Simulation summary

ordered InP0.5As0.5 (R-3m) was studied in GFN1-xTB (tight binding), where its min. optical phonon freq. at Γ (imag. as negative) equals 130.1 1/cm.

Within DFT-LDA, AgCuCl2 (P3m1) is found to have a min. optical phonon freq. at Γ (imag. as negative) of 24.16 1/cm.

Within r2SCAN+D3(BJ), ordered Ga0.75Al0.25As (P-4m2) ((001) biaxial strain, ε = +2%) is found to have a min. optical phonon freq. at Γ (imag. as negative) of 72.71 1/cm.

Within DFT (PBEsol), Ta2O4S (C2/m) is found to have a min. optical phonon freq. at Γ (imag. as negative) of -316.4 1/cm.

Within DFT-LDA, ZrNbO4 (P21) is found to have a min. optical phonon freq. at Γ (imag. as negative) of 136.7 1/cm.

A 2D sheet of ordered InTe0.5Se0.5 (in-plane uniaxial ε = +2%, ⊥ shortest lattice translation) was studied in PW91, where its min. optical phonon freq. at Γ (imag. as negative) equals 33.95 1/cm.

ordered InP0.4As0.6 (Cm) was studied in PET-OMat-S (machine-learned potential), where its min. optical phonon freq. at Γ (imag. as negative) equals 48.92 1/cm.

AuPd3Sn4 (C2/m) was studied in MACE-MPA-0 (machine-learned potential), where its min. optical phonon freq. at Γ (imag. as negative) equals 52.07 1/cm.